Computed values

Calculations on Br₂(ads) on clean Ir(111) (coverage 0.98 per nm², reacted: split into 2 × Br (on Ir), 1 Br-Br bond opened) with r2SCAN+rVV10 yield a shortest bond from adsorbate Br to surface Ir of 2.58 Å.